According to DFT-r2SCAN, layered hexagonal Al$_{0.75}$Sc$_{0.25}$N alloyed with La (8.33% of the cation sublattice), flat layers imposed (stress-free, one quasi-random Al32Sc12La4N48 cell) (remark: not checked against measurements) has a unit-cell dimension a of 3.497 Å and a c lattice parameter of 4.378 Å.
According to DFT-r2SCAN, layered hexagonal AlN alloyed with Sc (25% of the cation sublattice), flat layers imposed (clamped to the wurtzite phase's (0001) plane at +2% biaxial strain, one quasi-random Al36Sc12N48 cell) (remark: not checked against measurements) has a unit-cell dimension a of 3.288 Å and a c lattice parameter of 4.387 Å.
According to r²SCAN+rVV10, Al-substituted rutile TiO$_2$ (8-f.u. supercell, 2 Al_Ti, 1 oxygen vacancy) (lowest arrangement found, (001) film at +1% biaxial strain, space group Cm, the ideal rutile cell's axes a ≤ b) (remark: not checked against measurements) has a length of lattice vector a of 4.580 Å, a b-axis length of 4.580 Å, a unit cell parameter c of 2.936 Å, a volume per formula unit of 30.77 Å³ and a maximum lattice angle deviation from 90° of 1.7 deg.
At the DFT-r2SCAN level, wurtzite GaN with Mg on 8.33% of the cation sites and Sn on 8.33% of the cation sites (stress-free, one quasi-random Ga40Mg4Sn4N48 cell) (remark: not checked against measurements) shows a unit-cell dimension a of 3.226 Å and a c lattice parameter of 5.233 Å.
According to DFT-r2SCAN, hexagonal Hf-Rh-Sn compound HfRhSn (#189) has a length of lattice vector a of 7.338 Å and a unit-cell parameter c of 3.605 Å. Experimentally, HfRhSn (P-62m) has a = 7.318, c = 3.577 Å (Fe2P type).
At the DFT (LDA) level, polar orthorhombic (Pca21) ZrO$_2$ with Al on 6.25% of the cation sites and compensating vacancies on 1.56% of the O sites ((111) film at +2% biaxial strain, one quasi-random Zr30Al2O63 cell) (remark: not checked against measurements; the polar phase is strongly distorted) shows a unit-cell dimension a of 5.236 Å, a b-axis lattice constant of 5.030 Å and a c lattice parameter of 5.036 Å.
At the DFT-PBEsol level, AlB2-type TaB2 (P6/mmm) shows a length of lattice vector a of 3.0865 Å and a unit-cell parameter c of 3.2809 Å. As measured, it has a = 3.098, c = 3.227 Å (AlB2 type).
According to DFT-HSE06, polar orthorhombic (Pca21) HfO2 with La on 6.25% of the cation sites, Ce on 3.12% of the cation sites and compensating vacancies on 1.56% of the O sites (stress-free, one quasi-random Hf29La2CeO63 cell) (remark: not checked against measurements) has a unit-cell dimension a of 5.284 Å, a b-axis lattice constant of 5.074 Å and a c lattice parameter of 5.128 Å.